[rev-vdW-DF2//r²SCAN+rVV10] clean (110) surface of rutile-phase TiO2 following HCl adsorption to a coverage of 3.5 molecules/nm², reaction HCl(g) → HCl(surface, split or whole), A = 1.15 nm² per surface cell (remark: not checked against measurements; a rebuilt layer, which a real surface needn't reach; sensitive to the slab's thickness): cumulative average reaction energy up to this coverage, starting from zero = -1.15 eV, mean energy of reaction for raising the coverage from 2.6 per nm² to this value = -1.02 eV
[transition-state theory on optB88-vdW//r²SCAN+rVV10] amorphous SiO2 with 4.1×10¹⁴ OH/cm², reaction Ru(tmm)(CO)3 → Ru(tmm)(CO)2* + CO (Ru(tmm)(CO)3 = tricarbonyl(trimethylenemethane)ruthenium) at a full inhibitor layer of (dimethylamino)trimethylsilane (bound by SiMe3(NMe2) + H* → SiC3H9* + C2H7N; 2.8 per nm²), less one molecule per cell,, 10 Pa gas pressure, 1.45 nm² cell (remark: not checked against measurements; one patch of a glass that a learned potential made; the slab has a lower form; with estimated vibrations): lg(r_net / s⁻¹) per site, competing pathways excluded, T = 150 °C = -13.9, lg(r_net / s⁻¹) per site, competing pathways excluded, T = 250 °C = -11.6, lg(r_net / s⁻¹) per site, competing pathways excluded, T = 350 °C = -10.0
[r²SCAN-D4//ωB97X-D3(BJ)] the gas-phase dissociative electron attachment e⁻ + SiHCl → SiCl + H⁻ (remark: not checked against measurements): reaction threshold energy from thermochemistry at 0 K = 2.28 eV
[ωB97M-V//ωB97X-D3(BJ)] gaseous NbF2Cl2, name: dichlorodifluoroniobium: Nb(4d) character of the hole left by vertical ionisation = 65 %, Cl(3p) character of the hole left by vertical ionisation = 22 %, F(2p) character of the hole left by vertical ionisation = 5 %, residual weight of the vertically ionized orbital after projecting out the occupied free-atom shells = 7 %, r.m.s. radius of the orbital that loses an electron on vertical ionisation = 1.6 Å
[r2SCAN] a-InGaZnO4, Zn atom (bonded to 5 O; 2.76 Å from the defect) at interstitial H (charge -1; as a hydroxyl; nearest metals Ga at 2.4 Å, Ga at 2.5 Å, Zn at 2.8 Å, Ga at 2.9 Å and Ga at 3.1 Å) (remark: such values missed their lab check; a learned potential made the glass; metals trap two of the electrons, and in HSE06 such forms are almost never as stable as charge +1): ⁶⁷Zn quadrupole coupling constant (C_Q) = 9.1 MHz, EFG tensor asymmetry = 0.49
[HSE06] bixbyite indium sesquioxide, fluorine-for-oxygen substitution next to a magnesium-for-indium substitution (F_O–Mg_In), most stable configuration of each charge state (remark: not checked against measurements): P_min (q = 0), lowest principal value of the elastic dipole tensor P_ij (P > 0 for expansion) = -4.3 eV, intermediate eigenvalue of the elastic dipole tensor in charge state 0 (positive for lattice expansion) = -3.2 eV, largest eigenvalue of the defect force-dipole tensor at charge 0 (positive when the defect expands the lattice) = -2.6 eV
[transition-state theory on r²SCAN+rVV10] Al3O3N (amorphous), reaction Al-N + H2O → Al-OH + H-N of one molecule with one Al-N bond, one 1.87 Å bond chosen for a low-energy saddle point, first shell 2 O + 2 N around the attacked Al and 4 Al around the leaving N, whose remaining bonds make angles of 82°, 110° and 156° with that bond (remark: not checked against measurements; a learned potential made the glass; other bonds change too; no tunnelling or back reaction): log10 prefactor (s⁻¹, incl. ZPE term, 25 °C) = 14.9, log10 prefactor (s⁻¹, incl. ZPE term, 400 °C) = 13.9, log10 prefactor (s⁻¹, incl. ZPE term, 900 °C) = 13.6
[ωB97X-D3(BJ)] gaseous NbBr2⁻, quintet, anion of: niobium dibromide (remark: a ground state's spin is unsure): ZPE correction = 0.027 eV
[r²SCAN-D4//ωB97X-D3(BJ)] pre-reaction complex of the gas-phase reaction CH3CH2OH + Si(OCH3)(OSiH3)3 → Si(OH)(OSiH3)3 + CH3CH2OCH3, singlet; second reactant: a molecular model of a methoxy group; surface modeled: silica (remark: not checked against measurements): ΔH_298 with respect to the isolated reactants = -30.1 kJ/mol
[RPBE ΔSCF on r²SCAN+rVV10 geometries] Ru(0001), with a quarter layer of O in hcp hollows (2×2), Ti atom (in ITi; bonded to I, and to 2 O and 2 Ru of the surface) of reacted TiI4 (split into ITi (on O and Ru) and 3 × I (on Ru)), coverage 0.99 per nm² (remark: not checked against measurements; other products may be lower; less sure for a transition metal in a compound): core-level Ti 2p3/2 binding-energy shift (relative to Ti bonded to 4 I in gaseous titanium tetraiodide, after adding the adsorbate-free surface's work function) = -3.01 eV
[r2SCAN] amorphous phase of In-Ga-Zn-O with 1:1:2 cation stoichiometry, 10 non-hydroxyl O atoms (those within 4 Å of the defect) at interstitial H (charge +1; as a hydroxyl; nearest metals Zn at 2.3 Å, In at 2.5 Å, Zn at 2.6 Å, In at 2.7 Å and Zn at 3.2 Å) (remark: not checked against measurements; a learned potential made the glass; without the cell's charged background, about 0.2 eV higher per unit of positive charge): initial-state contribution to the mean oxygen 1s binding-energy shift from the same atoms in the absence of the defect = 0.05 eV
[LAK] C15 YIr2 [Fd-3m], r2SCAN structure: product of bulk resistivity and electron mean free path, ρ₀λ, for constant mean free path = 25.1 ×10⁻¹⁶ Ω m²
[PBEsol ΔSCF on r²SCAN+rVV10 geometries] bare Cu(111), C atom (bonded to 3 H and S) of intact adsorbed MeSH, coverage 1.14 per nm² (remark: not checked against measurements): core-level C 1s binding-energy shift (relative to C bonded to 3 H and S in gaseous MeSH, after adding the adsorbate-free surface's work function) = -1.42 eV
[transition-state theory on ωB97M(2)//PBE0-D3(BJ)] gas-phase reaction Se(NEtMe)2 → SeH(NEtMe) + MeN=CHMe (remark: not checked against measurements): log10 of the high-pressure-limit rate constant in s⁻¹ at 200 °C = -8.2, log10 of the high-pressure-limit rate constant in s⁻¹ at 300 °C = -4.4, log10 of the high-pressure-limit rate constant in s⁻¹ at 400 °C = -1.7
[HSE06] diamond (carbon), monovacancy (Va_C), most stable configuration of each charge state (remark: the spin is unsure): (+1/0) CTL above the VBM = 0.76 eV, d(E_T − E_V)/dp, +1/0 level = 1 meV/GPa, d[E_C − ε(+1/0)]/dP = 4 meV/GPa
[r²SCAN+rVV10] clean (110) facet of W, Mo(CO)6 adsorbed on a full inhibitor layer of CF3COOH (bound by CF3COOH → C2OF3* + O* + ½ H2; 3.4 per nm²), less one molecule per cell,, slab cell with a surface area of 1.48 nm² (remark: the adsorbed precursor has a lower state, perhaps behind a barrier): nearest-neighbour distance from the molecule's C to surface W = 2.10 Å, z(Mo, precursor) − z(top heavy atom, undisturbed layer) = -1.0 Å, net Bader charge of the adsorbed molecule = -1.79 e